DFT-r2SCAN predicts that ScAg2Sb (P4/mmm, No. 123) has a wavelength of the dip in R(λ) of 430 nm and a reflectivity at the dip of 46 %. r2SCAN+U predicts that CoGa2F9 (C2/m) has a C44 of 89.2 GPa, a C55 of 93.9 GPa, a C66 of 59.9 GPa, a C15 of 41.8 GPa, a C25 of -44.8 GPa and a C35 of -1.4 GPa.